| Compound | Symmetry | Theory | Result |
|---|---|---|---|
| Ta2Ni2Ru | I4/mmm, no. 139 | DFT-r2SCAN | magnetic moment per atom 0.00 μB per atom |
| monoclinic ZnWO4 | - | DFT-r2SCAN | clamped-ion permittivity ε∞ computed with the r2SCAN functional 4.91 |
| PbLaCuS3 | Cmcm, no. 63 | DD-r2SCANH with spin-orbit coupling | DD-r²SCANH direct–fundamental gap difference Eg,dir − Eg 0.13 eV |
| KP7 | P21/m, no. 11 | r2SCAN+rVV10 | atomic volume 26.1 A^3/atom |